OFR2 predicts that the neutral rhodium vacancy (V_Rh) in RhNiZn2 [Fm-3m, No. 225] (32 atoms/cell) has a density of states within about 0.4 eV of the Fermi energy of 0.396 states/eV per atom.
r²SCAN+SOC predicts that Nb substituting for Pd (next to 9 Pd and 5 Ti) in Ti3Pd5 [P4/mmm] (1 in 20) has a density of states within about 0.4 eV of the Fermi energy of 0.783 states/eV per atom.
rev-vdW-DF2 predicts that a substitutional lead impurity at the tin site (Pb_Sn) (site 3 of 3) in Bi2Sn3As6 [Cm, No. 8] (on 1 of 9 sublattice sites) has a density of states within about 0.4 eV of the Fermi energy of 0.284 states/eV per atom.
SG4 predicts that V substituting for W in hR24-WB3 [R-3m] (12.5% V) has a density of states within about 0.4 eV of the Fermi energy of 0.097 states/eV per atom.
PBEsol predicts that Co substituting for Ni (next to 2 Ag, 4 Cu, 4 Ni and 2 Sn) in Ni8AgCu4Sn3 [Pmmm] (1 in 16) has a density of states within about 0.4 eV of the Fermi energy of 0.537 states/eV per atom.
LDA predicts that a substitutional tin impurity at the platinum site (Sn_Pt) in PtTe [R-3m, No. 166] (on 1 of 14 sublattice sites) has a density of states within about 0.4 eV of the Fermi energy of 0.469 states/eV per atom.
HSE06 gives TaNbRu5Co [P4/mmm, No. 123] a density of states within about 0.4 eV of the Fermi energy of 0.840 states/eV per atom.
PBEsol predicts that a neutral C vacancy in HfZrC [P3m1] (27-atom cell) has a density of states within about 0.4 eV of the Fermi energy of 0.819 states/eV per atom.
r2SCAN gives neutral tin on the bismuth site (Sn_Bi) in La3Sn4Bi [I4/mcm, No. 140] (32 atoms/cell) a density of states within about 0.4 eV of the Fermi energy of 0.519 states/eV per atom.
BEEF-vdW predicts that a substitutional hafnium impurity at the lanthanum site (Hf_La) in LaNi4Si [Cmmm, No. 65] (on 1 of 6 sublattice sites) has a density of states within about 0.4 eV of the Fermi energy of 0.626 states/eV per atom.
r2SCAN predicts that Li substituting for Mg in SrCa3Mg [Pm-3m] (1 in 6) has a density of states within about 0.4 eV of the Fermi energy of 1.003 states/eV per atom.
PBEsol predicts that a substitutional silicon impurity at the aluminum site (Si_Al) (site 3 of 4) in ScHf3Al8 [P3m1, No. 156] (on 1 of 24 sublattice sites) has a density of states within about 0.4 eV of the Fermi energy of 0.396 states/eV per atom.
r2SCAN predicts that a neutral H interstitial in YNi4Cu8 [C2/m] (26-atom cell) has a density of states within about 0.4 eV of the Fermi energy of 0.546 states/eV per atom.
SG4 predicts that MoCu3Te4 [P-43m, No. 215] has a density of states within about 0.4 eV of the Fermi energy of 0.636 states/eV per atom.
WC gives a substitutional tin impurity at the copper site (Sn_Cu) (site 2 of 2) in famatinite-type Cu3SbSe4 (on 1 of 12 sublattice sites) a density of states within about 0.4 eV of the Fermi energy of 0.434 states/eV per atom.
SG4 predicts that Sc12TiAl3 [P4/mmm, No. 123] has a density of states within about 0.4 eV of the Fermi energy of 1.313 states/eV per atom.
HISS gives Zn substituting for Ga in Sc2AgGa [P4/mmm] (1 in 8) a density of states within about 0.4 eV of the Fermi energy of 0.453 states/eV per atom.
PBEsol gives a substitutional tungsten impurity at the zirconium site (W_Zr) (8-fold site) in Zr5MnSb3 [P6_3/mcm, No. 193] (on 1 of 20 sublattice sites) a density of states within about 0.4 eV of the Fermi energy of 0.773 states/eV per atom.
r2SCAN predicts that a substitutional manganese impurity at the titanium site (Mn_Ti) (site 3 of 3) in Ti4VO8 [C2/m, No. 12] (on 1 of 8 sublattice sites) (remark: doubtful: the run may have ended in a false, metastable or unconverged electronic or spin state) has a density of states within about 0.4 eV of the Fermi energy of 0.343 states/eV per atom, a spin polarization near the Fermi level of 9.19 %, a cell spin magnetic moment of 4.739 Bohr magnetons and a max. atomic spin moment ms of 2.051 Bohr magnetons.
r²SCAN+SOC gives a substitutional lead impurity at the titanium site (Pb_Ti) (site 2 of 2) in D024 TiPd3 (on 1 of 12 sublattice sites) a density of states within about 0.4 eV of the Fermi energy of 0.378 states/eV per atom.
r2SCAN predicts that LaCo [P63/mmc] has a density of states within about 0.4 eV of the Fermi energy of 0.600 states/eV per atom, a spin polarization near the Fermi level of 11.32 % and a max. atomic spin moment ms of 1.062 Bohr magnetons.
r²SCAN+rVV10 gives Sc3Fe7Ga2 [C2/m, No. 12] a density of states within about 0.4 eV of the Fermi energy of 0.632 states/eV per atom, a spin polarization near the Fermi level of -33.10 % and a max. atomic spin moment ms of 2.518 Bohr magnetons.
PBEsol predicts that Mg2Pd5Au5 [C2/m, No. 12] has a density of states within about 0.4 eV of the Fermi energy of 0.399 states/eV per atom.
r2SCAN gives ZrFe4P2 [P42/mnm] a density of states within about 0.4 eV of the Fermi energy of 0.587 states/eV per atom, a spin polarization near the Fermi level of -35.86 % and a max. atomic spin moment ms of 2.504 Bohr magnetons.